oxidation by aqueous H2SO5 of the Si–Si bond in silicon modeled as a Si(SiH3)2(OH)–SiH3 cluster, 3 additional explicit water molecules, 1 M preassociated etchant, stepwise oxidation | ωB97M-V/C-PCM//B3LYP-D4 (remark: this method missed its lab check) | Gibbs free energy of the reactant complex relative to the separated reactants at 25 °C: 17.5 kJ/mol | Gibbs free energy of the first transition state (Si-O bond formation and H transfer) relative to the separated reactants at 25 °C: 79.5 kJ/mol | Gibbs energy of the addition intermediate at 25 °C measured from the isolated reactants: 79.6 kJ/mol | ΔG(25 °C) for separated reactants → TS2 (Si–Si and O–O cleavage with Si–O formation and H transfer): 99.2 kJ/mol | G_rel of the product complex (25 °C, reference: infinitely separated reactants): -510.9 kJ/mol
aqueous Ge(OH)3-OGe(OH)3 + H2O2 reaction (Ge–O cleaved, etchant O–O bond preserved, GeO2 cluster model), 3 added explicit waters, c(etchant) = 1 mol/L, along the associative path | PBE0-D3(BJ)/SMD//B3LYP-D4 (remark: this method missed its lab check) | Gibbs free energy of the reactant complex relative to the separated reactants at 25 °C: 6.2 kJ/mol | relative free energy ΔG of the adduct IM1 at 25 °C (separated reactants taken as zero): 43.8 kJ/mol | G(INT2, adduct) − G(separated reactants) at 25 °C: 42.6 kJ/mol | free energy at 25 °C of the third activated complex (cleavage of the Ge-O bond) with the separated reactants taken as zero: 47.7 kJ/mol | G_rel of the product complex (25 °C, reference: infinitely separated reactants): 28.7 kJ/mol
the aqueous cleavage of the Ga-As bond of GaCl2(H2O)-AsH2 (a cluster model of GaAs) by HF, 3 further explicit waters, etchant at 1 mol/L, a path on which the metal first binds the new group | PBE0-D3(BJ)/SMD//B3LYP-D4 (remark: this method missed its lab check; includes the metal's uptake of water; the metal may hold too few waters) | Gibbs free energy of the reactant complex relative to the separated reactants at 25 °C: -0.8 kJ/mol | Gibbs free energy of the first transition state (Ga-F bond formation and H transfer) relative to the separated reactants at 25 °C: 29.5 kJ/mol | ΔG of the first intermediate (bond unbroken, new non-aqua ligand on the metal) vs. separated reactants at 25 °C: -4.1 kJ/mol | Gibbs free energy of the second transition state (H transfer) relative to the separated reactants at 25 °C: 37.5 kJ/mol | Gibbs free energy of the second intermediate (bond intact, new non-water ligand on the metal) relative to the separated reactants at 25 °C: 15.9 kJ/mol | G_rel of the product complex (25 °C, reference: infinitely separated reactants): -3.8 kJ/mol
aqueous Si–N bond cleavage in Si(NHSiH3)(NH2)2-NH2 (Si3N4 cluster model) by H2O with the assistance of H3PO4, 3 added explicit waters, c(etchant) = 1 mol/L, along the associative path | ωB97M-V/SMD//B3LYP-D4 (remark: this method missed its lab check) | Gibbs free energy of the reactant complex relative to the separated reactants at 25 °C: -11.5 kJ/mol | relative Gibbs energy of TS1 (Si-O formation, 25 °C, separated reactants taken as zero): 10.2 kJ/mol | relative free energy ΔG of the adduct IM1 at 25 °C (separated reactants taken as zero): -13.4 kJ/mol | G(INT2, adduct) − G(separated reactants) at 25 °C: -59.5 kJ/mol | free energy at 25 °C of the third activated complex (cleavage of the Si-N bond) with the separated reactants taken as zero: -32.6 kJ/mol | G_rel of the product complex (25 °C, reference: infinitely separated reactants): -66.9 kJ/mol
the aqueous cleavage of the Si-H bond of SiH3-H by F⁻, 3 further explicit waters, etchant at 1 mol/L, associative path | LC-ωPBE-D3(BJ)/SMD//B3LYP-D4 (remark: this method missed its lab check) | Gibbs free energy of the reactant complex relative to the separated reactants at 25 °C: 27.8 kJ/mol | relative Gibbs energy of TS1 (Si-F formation, 25 °C, separated reactants taken as zero): 67.1 kJ/mol | Gibbs energy of the addition intermediate at 25 °C measured from the isolated reactants: 60.7 kJ/mol | G(TS2) − G(separated reactants) for the Si–H bond-breaking and H-transfer step at 25 °C: 112.1 kJ/mol | G_rel of the product complex (25 °C, reference: infinitely separated reactants): -13.2 kJ/mol
Si–Si bond cleavage by water in the Si cluster model SiH(SiH3)(OH)-SiH3 in the aqueous phase, neat H₂O, associative path, 3 added explicit H₂O | DLPNO-CCSD(T)/CBS//B3LYP-D4 plus ωB97M-V/SMD solvation (remark: this method missed its lab check) | Gibbs free energy of the reactant complex relative to the separated reactants at 25 °C: 15.8 kJ/mol | relative free energy ΔG of the adduct IM1 at 25 °C (separated reactants taken as zero): 105.9 kJ/mol | ΔG(TS2, Si–Si cleavage) vs. separated reactants at 25 °C: 114.3 kJ/mol | ΔG(separated reactants → Int2) at 25 °C, with the bond cleaved and a new substituent on the central atom: 96.2 kJ/mol | free energy of the H-transfer transition state TS3 relative to the isolated reactants at 25 °C: 103.8 kJ/mol | G_rel of the product complex (25 °C, reference: infinitely separated reactants): -79.1 kJ/mol
H3PO4-facilitated water attack on cluster-modeled SiO2 (Si(OH)F2-OSi(OH)3) with Si-O bond rupture in an aqueous medium, 3 added explicit waters, c(etchant) = 1 mol/L, along the associative path | PBE0-D3(BJ)/SMD//B3LYP-D4 (remark: this method missed its lab check) | Gibbs free energy of the reactant complex relative to the separated reactants at 25 °C: -6.4 kJ/mol | relative Gibbs energy of TS1 (Si-O formation, 25 °C, separated reactants taken as zero): 28.2 kJ/mol | relative free energy ΔG of the adduct IM1 at 25 °C (separated reactants taken as zero): 11.4 kJ/mol | Gibbs free energy of the second transition state (H transfer) relative to the separated reactants at 25 °C: 24.2 kJ/mol | G(INT2, adduct) − G(separated reactants) at 25 °C: 21.5 kJ/mol | Gibbs energy ΔG at 25 °C of the third intermediate (an adduct) referenced to infinitely separated reactants: 42.9 kJ/mol
aqueous cleavage of the Si-O bond of Si(OH)2-O in the ring Si(OH)2O(SiH2O)3 (a cluster model of SiO2) by H3PO4, 3 added explicit waters, c(etchant) = 1 mol/L, along the associative path | LC-ωPBE-D3(BJ)/SMD//B3LYP-D4 (remark: this method missed its lab check) | Gibbs free energy of the reactant complex relative to the separated reactants at 25 °C: 23.6 kJ/mol | relative Gibbs energy of TS1 (Si-O formation, 25 °C, separated reactants taken as zero): 59.4 kJ/mol | relative free energy ΔG of the adduct IM1 at 25 °C (separated reactants taken as zero): 49.1 kJ/mol | Gibbs free energy of the second transition state (H transfer) relative to the separated reactants at 25 °C: 68.2 kJ/mol | G(INT2, adduct) − G(separated reactants) at 25 °C: 58.9 kJ/mol | G_rel of the product complex (25 °C, reference: infinitely separated reactants): 25.3 kJ/mol
aqueous cleavage of the Ge-Si bond of Ge(OSiH3)2(SiH3)-SiH3 (a cluster model of SiGe under its native oxide) by water, extra explicit H2O: 3, medium: pure water, mechanism: direct with no adduct | r²SCAN-D4/SMD//B3LYP-D4 (remark: this method missed its lab check) | Gibbs free energy of the reactant complex relative to the separated reactants at 25 °C: 18.7 kJ/mol | G_rel(TS1) for Ge-O formation, Ge-Si scission and H transfer (T = 25 °C, separated reactants = 0): 149.2 kJ/mol | ΔG of the intermediate vs. separated reactants (bond broken, new group bound to the center, 25 °C): 141.4 kJ/mol | G_rel of the product complex (25 °C, reference: infinitely separated reactants): -5.1 kJ/mol
aqueous cleavage of the Ga-N bond of Ga(OH)2(H2O)-NHGa(OH)2(H2O) (a cluster model of GaN) by oxalic acid, pathway with the entering group first bound to the metal, at 1 M etchant with 3 more explicit waters | ωB97M-V/SMD//B3LYP-D4 (remark: this method missed its lab check; includes the metal's uptake of water; the metal may hold too few waters; forms with a further bridge, which can be much lower, were left out) | Gibbs free energy of the reactant complex relative to the separated reactants at 25 °C: -5.9 kJ/mol | ΔG of the first intermediate (bond unbroken, new non-aqua ligand on the metal) vs. separated reactants at 25 °C: -25.5 kJ/mol | ΔG of TS2 vs. separated reactants (Ga–O formation, 25 °C): -14.9 kJ/mol | Gibbs free energy of the second intermediate (bond intact, new non-water ligand on the metal) relative to the separated reactants at 25 °C: -63.2 kJ/mol | G_rel of the product complex (25 °C, reference: infinitely separated reactants): -91.3 kJ/mol
aqueous cleavage of the Si-Ge bond of Si(OSiH3)2(GeH3)-GeH3 (a cluster model of SiGe under its native oxide) by water, extra explicit H2O: 3, medium: pure water, mechanism: direct with no adduct | ωB97M-V/SMD//B3LYP-D4 (remark: this method missed its lab check) | Gibbs free energy of the reactant complex relative to the separated reactants at 25 °C: 25.1 kJ/mol | G_rel(TS1) for Si-O formation, Si-Ge scission and H transfer (T = 25 °C, separated reactants = 0): 71.8 kJ/mol | ΔG of the intermediate vs. separated reactants (bond broken, new group bound to the center, 25 °C): 45.9 kJ/mol | G_rel of the product complex (25 °C, reference: infinitely separated reactants): -85.7 kJ/mol
wet-chemical scission of the organosilicate low-k model compound SiF3–CH3 at its Si–C bond by two molecules of HF in aqueous medium, with 3 extra water molecules treated explicitly, 1 mol L⁻¹ preassembled etchant, via an associative pathway | ωB97M-V/C-PCM//B3LYP-D4 (remark: this method missed its lab check) | Gibbs free energy of the reactant complex relative to the separated reactants at 25 °C: 37.8 kJ/mol | Gibbs free energy of the first transition state (Si-F bond formation and H transfer) relative to the separated reactants at 25 °C: 56.1 kJ/mol | Gibbs energy of the addition intermediate at 25 °C measured from the isolated reactants: 51.3 kJ/mol | Gibbs energy of the second transition state relative to the separated reactants (Si-F forms, Si-C breaks and H transfer, 25 °C): 154.6 kJ/mol | G_rel of the product complex (25 °C, reference: infinitely separated reactants): -76.6 kJ/mol
the aqueous cleavage of the Si-Si bond of Si(SiH3)(OH)2-SiH3 (a cluster model of silicon) by HCl, 3 further explicit waters, etchant at 1 mol/L, its parts already together, direct path with no adduct | ωB97M-V/C-PCM//B3LYP-D4 (remark: this method missed its lab check) | Gibbs free energy of the reactant complex relative to the separated reactants at 25 °C: 12.6 kJ/mol | Gibbs free energy of the transition state (Si–Cl formation, Si–Si cleavage and 3 H transfers) relative to the separated reactants at 25 °C: 112.9 kJ/mol | G_rel of the product complex (25 °C, reference: infinitely separated reactants): -80.7 kJ/mol
aqueous cleavage of the Si-O bond of SiF3-OSO2OH (a cluster model of SiO2 in sulfuric acid) by water, neat H₂O, associative path, 3 added explicit H₂O | ωB97M-V/C-PCM//B3LYP-D4 (remark: this method missed its lab check) | Gibbs free energy of the reactant complex relative to the separated reactants at 25 °C: -39.1 kJ/mol | relative Gibbs energy of TS1 (Si-O formation, 25 °C, separated reactants taken as zero): -24.5 kJ/mol | relative free energy ΔG of the adduct IM1 at 25 °C (separated reactants taken as zero): -27.6 kJ/mol | Gibbs free energy of the second transition state (H transfer) relative to the separated reactants at 25 °C: -13.4 kJ/mol | G(INT2, adduct) − G(separated reactants) at 25 °C: -54.6 kJ/mol | free energy at 25 °C of the third activated complex (cleavage of the Si-O bond) with the separated reactants taken as zero: -36.2 kJ/mol
the aqueous cleavage of the Si-O bond of Si(CH3)(OH)2-OSiH3 (a cluster model of a low-k organosilicate) by NH2O⁻, 3 further explicit waters, etchant at 1 mol/L, associative path | PBE0-D3(BJ)/SMD//B3LYP-D4 (remark: this method missed its lab check) | Gibbs free energy of the reactant complex relative to the separated reactants at 25 °C: -27.4 kJ/mol | relative Gibbs energy of TS1 (Si-O formation, 25 °C, separated reactants taken as zero): 29.1 kJ/mol | Gibbs energy of the addition intermediate at 25 °C measured from the isolated reactants: 20.1 kJ/mol | G(TS2) − G(separated reactants) for the Si–O bond-breaking step at 25 °C: 38.0 kJ/mol | G_rel of the product complex (25 °C, reference: infinitely separated reactants): -11.7 kJ/mol
aqueous reaction SiF3-OSi(NH2)3 + H3O⁺ (acid hydrolysis of the Si-O bond, silicon oxynitride cluster model), 3 added explicit waters, c(etchant) = 1 mol/L, along the associative path | r²SCAN-D4/SMD//B3LYP-D4 (remark: this method missed its lab check) | Gibbs free energy of the reactant complex relative to the separated reactants at 25 °C: -7.1 kJ/mol | relative free energy ΔG of the adduct IM1 at 25 °C (separated reactants taken as zero): -16.5 kJ/mol | G(INT2, adduct) − G(separated reactants) at 25 °C: -31.2 kJ/mol | free energy of the H-transfer transition state TS3 relative to the isolated reactants at 25 °C: -6.5 kJ/mol | Gibbs energy ΔG at 25 °C of the third intermediate (an adduct) referenced to infinitely separated reactants: -4.1 kJ/mol | ΔG_TS4 relative to the sum of the isolated reactants (Si-O scission, T = 25 °C): 0.7 kJ/mol
hydrolysis of the Si–O bond in Si(OH)3-OTi(OH)3 (titanium silicate cluster model) by water in aqueous solution, neat H₂O, associative path, 3 added explicit H₂O | LC-ωPBE-D3(BJ)/SMD//B3LYP-D4 (remark: this method missed its lab check; includes the metal's uptake of water; the metal may hold too few waters; forms with a further bridge, which can be much lower, were left out) | Gibbs free energy of the reactant complex relative to the separated reactants at 25 °C: 5.2 kJ/mol | Gibbs energy of the addition intermediate at 25 °C measured from the isolated reactants: 63.7 kJ/mol | G_rel of the product complex (25 °C, reference: infinitely separated reactants): 23.7 kJ/mol
the aqueous cleavage of the Ge-O bond of Ge(OH)2F-OGe(OH)3 (a cluster model of GeO2) by HF with H3O⁺, 3 further explicit waters, etchant at 1 mol/L, its parts already together, associative path | LC-ωPBE-D3(BJ)/SMD//B3LYP-D4 (remark: this method missed its lab check) | Gibbs free energy of the reactant complex relative to the separated reactants at 25 °C: 17.8 kJ/mol | relative Gibbs energy of TS1 (Ge-F formation, 25 °C, separated reactants taken as zero): 30.6 kJ/mol | relative free energy ΔG of the adduct IM1 at 25 °C (separated reactants taken as zero): 11.9 kJ/mol | Gibbs free energy of the second transition state (H transfer) relative to the separated reactants at 25 °C: 9.8 kJ/mol | G(INT2, adduct) − G(separated reactants) at 25 °C: 10.3 kJ/mol | G_rel of the product complex (25 °C, reference: infinitely separated reactants): 1.9 kJ/mol
cleavage of the Ge-H bond in Ge(GeH3)F2-H (Ge cluster model) by aqueous HF2⁻, 3 added explicit waters, c(etchant) = 1 mol/L, along the associative path | r²SCAN-D4/SMD//B3LYP-D4 (remark: this method missed its lab check) | Gibbs free energy of the reactant complex relative to the separated reactants at 25 °C: 19.3 kJ/mol | relative free energy ΔG of the adduct IM1 at 25 °C (separated reactants taken as zero): 4.1 kJ/mol | G(INT2, adduct) − G(separated reactants) at 25 °C: 47.8 kJ/mol | Gibbs energy of the third transition state relative to the separated reactants (Ge-H breaks and H transfer, 25 °C): 75.0 kJ/mol | G_rel of the product complex (25 °C, reference: infinitely separated reactants): -38.2 kJ/mol
the aqueous cleavage of the Hf-N bond of Hf(OH)3-NHHf(OH)3 (a cluster model of the oxidised surface of a nitride of Hf) by H2O2 (keeping its O-O bond), 3 further explicit waters, etchant at 1 mol/L, a path on which the metal first binds the new group | ωB97M-V/SMD//B3LYP-D4 (remark: this method missed its lab check; includes the metal's uptake of water; the metal may hold too few waters; forms with a further bridge, which can be much lower, were left out) | Gibbs free energy of the reactant complex relative to the separated reactants at 25 °C: -160.0 kJ/mol | Gibbs free energy of the first transition state (Hf-O bond formation and H transfer) relative to the separated reactants at 25 °C: -98.3 kJ/mol | ΔG of the first intermediate (bond unbroken, new non-aqua ligand on the metal) vs. separated reactants at 25 °C: -168.1 kJ/mol | Gibbs free energy of the second intermediate (bond intact, new non-water ligand on the metal) relative to the separated reactants at 25 °C: -163.7 kJ/mol | G_rel of the product complex (25 °C, reference: infinitely separated reactants): -237.4 kJ/mol
the aqueous cleavage of the Hf-O bond of Hf(OH)3-OHf(OH)3 (a cluster model of HfO2) by H2PO4⁻, 3 further explicit waters, etchant at 1 mol/L, a path on which the metal first binds the new group | ωB97M-V/SMD//B3LYP-D4 (remark: this method missed its lab check; includes the metal's uptake of water; the metal may hold too few waters; forms with a further bridge, which can be much lower, were left out) | Gibbs free energy of the reactant complex relative to the separated reactants at 25 °C: -57.6 kJ/mol | ΔG of the first intermediate (bond unbroken, new non-aqua ligand on the metal) vs. separated reactants at 25 °C: -79.8 kJ/mol | Gibbs free energy of the second intermediate (bond intact, new non-water ligand on the metal) relative to the separated reactants at 25 °C: -129.3 kJ/mol | relative free energy of TS3 (2 H transfers, 25 °C, isolated reactants = 0): -75.3 kJ/mol | G(INT3) − G(separated reactants) at 25 °C with the bond intact and a new non-water group bound to the metal: -115.1 kJ/mol | ΔG_TS4 relative to the sum of the isolated reactants (Hf-O scission, T = 25 °C): -56.2 kJ/mol
aqueous oxidation of the Si-Si bond of SiH3-SiH3 (a cluster model of silicon) by H2O2 with F⁻, 3 additional explicit water molecules, 1 M preassociated etchant, stepwise oxidation | DLPNO-CCSD(T)/CBS//B3LYP-D4 plus ωB97M-V/SMD solvation (remark: this method missed its lab check) | Gibbs free energy of the reactant complex relative to the separated reactants at 25 °C: 26.0 kJ/mol | ΔG_TS1 vs. isolated reactants (Si–O bond making plus 2 H transfers, T = 25 °C): 79.9 kJ/mol | Gibbs energy of the addition intermediate at 25 °C measured from the isolated reactants: 74.8 kJ/mol | ΔG(25 °C) for separated reactants → TS2 (Si–Si and O–O cleavage with Si–O formation and H transfer): 98.8 kJ/mol | G_rel of the product complex (25 °C, reference: infinitely separated reactants): -494.9 kJ/mol
aqueous-phase hydrolysis of the Si-O linkage by H3O⁺ in the SiF3-OSiH3 cluster representing SiO2, 3 added explicit waters, c(etchant) = 1 mol/L, along the associative path | ωB97M-V/C-PCM//B3LYP-D4 (remark: this method missed its lab check; probably too high, as the hydronium must stay beside the bond) | Gibbs free energy of the reactant complex relative to the separated reactants at 25 °C: 43.0 kJ/mol | Gibbs free energy of the first transition state (Si-O bond formation and H transfer) relative to the separated reactants at 25 °C: 68.8 kJ/mol | relative free energy ΔG of the adduct IM1 at 25 °C (separated reactants taken as zero): 69.4 kJ/mol | Gibbs free energy of the second transition state (H transfer) relative to the separated reactants at 25 °C: 93.6 kJ/mol | G(INT2, adduct) − G(separated reactants) at 25 °C: 81.6 kJ/mol | free energy of the H-transfer transition state TS3 relative to the isolated reactants at 25 °C: 74.9 kJ/mol
the aqueous oxidation of the Si-Si bond of Si(SiH3)2F-SiH3 (a cluster model of silicon) by peracetic acid, 3 further explicit waters, etchant at 1 mol/L, multistep oxidation | ωB97M-V/SMD//B3LYP-D4 (remark: this method missed its lab check) | Gibbs free energy of the reactant complex relative to the separated reactants at 25 °C: 22.5 kJ/mol | Gibbs energy of the addition intermediate at 25 °C measured from the isolated reactants: 45.3 kJ/mol | Gibbs free energy of TS2 (Si–O bond formation, Si–Si and O–O bond cleavage, 2 H transfers) relative to the separated reactants at 25 °C: 79.2 kJ/mol | G_rel of the product complex (25 °C, reference: infinitely separated reactants): -502.5 kJ/mol
reaction of the SiO2 model cluster Si(OH)3-OSi(OH)3 with two molecules of HF in water that breaks the Si–O bond, with 3 extra water molecules treated explicitly, 1 mol L⁻¹ preassembled etchant, via an associative pathway | ωB97M-V/C-PCM//B3LYP-D4 (remark: this method missed its lab check) | Gibbs free energy of the reactant complex relative to the separated reactants at 25 °C: 29.0 kJ/mol | relative Gibbs energy of TS1 (Si-F formation, 25 °C, separated reactants taken as zero): 57.0 kJ/mol | Gibbs energy of the addition intermediate at 25 °C measured from the isolated reactants: 35.7 kJ/mol | Gibbs free energy of TS2 (Si–O bond cleavage with 2 H transfers) relative to the separated reactants at 25 °C: 43.5 kJ/mol | G_rel of the product complex (25 °C, reference: infinitely separated reactants): 19.8 kJ/mol
aqueous-phase scission of the silicon–germanium bond in SiH(GeH3)(OH)-GeH3 (a molecular model for SiGe) by the OH⁻ ion, 3 added explicit waters, c(etchant) = 1 mol/L, along the associative path | LC-ωPBE-D3(BJ)/SMD//B3LYP-D4 (remark: this method missed its lab check) | Gibbs free energy of the reactant complex relative to the separated reactants at 25 °C: -10.5 kJ/mol | Gibbs free energy of the first transition state (Si-O bond formation and H transfer) relative to the separated reactants at 25 °C: 44.9 kJ/mol | relative free energy ΔG of the adduct IM1 at 25 °C (separated reactants taken as zero): 13.9 kJ/mol | G(TS2) − G(separated reactants) for the Si–Ge bond-breaking step at 25 °C: 30.0 kJ/mol | ΔG(separated reactants → Int2) at 25 °C, with the bond cleaved and a new substituent on the central atom: -5.3 kJ/mol | free energy of the H-transfer transition state TS3 relative to the isolated reactants at 25 °C: 2.5 kJ/mol
hydrolysis of the Si–O bond in Si(OH)3-OSn(OH)3 (tin silicate cluster model) by water in aqueous solution, neat H₂O, associative path, 3 added explicit H₂O | ωB97M-V/SMD//B3LYP-D4 (remark: this method missed its lab check; includes the metal's uptake of water; the metal may hold too few waters; forms with a further bridge, which can be much lower, were left out) | Gibbs free energy of the reactant complex relative to the separated reactants at 25 °C: -40.8 kJ/mol | Gibbs free energy of the first transition state (Si-O bond formation and H transfer) relative to the separated reactants at 25 °C: 24.1 kJ/mol | Gibbs energy of the addition intermediate at 25 °C measured from the isolated reactants: -0.7 kJ/mol | G(TS2) − G(separated reactants) for the Si–O bond-breaking step at 25 °C: 8.9 kJ/mol | G_rel of the product complex (25 °C, reference: infinitely separated reactants): -28.4 kJ/mol
Si(CH3)3–OSiH3 + H3O⁺(aq) (Si–O acid hydrolysis, low-k OSG cluster model), direct mechanism with no adduct intermediate, 3 additional explicit waters, etchant concentration 1 mol/L | ωB97M-V/SMD//B3LYP-D4 (remark: this method missed its lab check; probably too high, as the hydronium must stay beside the bond) | Gibbs free energy of the reactant complex relative to the separated reactants at 25 °C: 38.0 kJ/mol | ΔG‡ relative to separated reactants (Si-O forming, Si-O breaking, 2 H transfers, 25 °C): 93.3 kJ/mol | G_rel of the product complex (25 °C, reference: infinitely separated reactants): 49.9 kJ/mol
aqueous cleavage of the Si-N bond of Si(OH)3-N(SiH3)2 (a cluster model of silicon nitride) by water (helped by NH4⁺), 3 added explicit waters, c(etchant) = 1 mol/L, along the associative path | ωB97M-V/SMD//B3LYP-D4 (remark: this method missed its lab check) | Gibbs free energy of the reactant complex relative to the separated reactants at 25 °C: 18.8 kJ/mol | Gibbs free energy of the first transition state (Si-O bond formation and H transfer) relative to the separated reactants at 25 °C: 99.1 kJ/mol | Gibbs energy of the addition intermediate at 25 °C measured from the isolated reactants: 92.6 kJ/mol | G_rel of the product complex (25 °C, reference: infinitely separated reactants): 0.2 kJ/mol
the aqueous cleavage of the Si-Si bond of Si(SiH3)F2-SiH3 (a cluster model of silicon) by HF, 4 further explicit waters, etchant at 1 mol/L, associative path | DLPNO-CCSD(T)/CBS//B3LYP-D4 plus ωB97M-V/SMD solvation (remark: this method missed its lab check) | Gibbs free energy of the reactant complex relative to the separated reactants at 25 °C: 29.5 kJ/mol | Gibbs free energy of the first transition state (Si-F bond formation and H transfer) relative to the separated reactants at 25 °C: 34.3 kJ/mol | Gibbs energy of the addition intermediate at 25 °C measured from the isolated reactants: 25.0 kJ/mol | ΔG(25 °C) for separated reactants → TS2 (2 H transfers accompanying Si–Si cleavage): 77.4 kJ/mol | G_rel of the product complex (25 °C, reference: infinitely separated reactants): -91.6 kJ/mol
the aqueous cleavage of the Ge-Si bond of GeH3-SiH3 (a cluster model of SiGe) by water, 3 further explicit waters, in pure water, direct path with no adduct | LC-ωPBE-D3(BJ)/SMD//B3LYP-D4 (remark: this method missed its lab check) | Gibbs free energy of the reactant complex relative to the separated reactants at 25 °C: 21.0 kJ/mol | relative Gibbs free energy of TS1 (Ge-O bond making, Ge-Si bond breaking, 25 °C, separated reactants = 0): 207.3 kJ/mol | ΔG of the intermediate vs. separated reactants (bond broken, new group bound to the center, 25 °C): 188.3 kJ/mol | G_rel of the product complex (25 °C, reference: infinitely separated reactants): 20.6 kJ/mol
water-induced Si-C bond scission in the Si(OH)2F-CH2SiH3 cluster model of SiC or SiCO in aqueous solution, neat H₂O, associative path, 3 added explicit H₂O | DLPNO-CCSD(T)/CBS//B3LYP-D4 plus ωB97M-V/SMD solvation (remark: this method missed its lab check) | Gibbs free energy of the reactant complex relative to the separated reactants at 25 °C: 12.7 kJ/mol | Gibbs energy of the addition intermediate at 25 °C measured from the isolated reactants: 92.2 kJ/mol | G_rel of TS2 (Si–C scission + 3 H transfers, 25 °C, zero at isolated reactants): 184.9 kJ/mol | G_rel of the product complex (25 °C, reference: infinitely separated reactants): -65.4 kJ/mol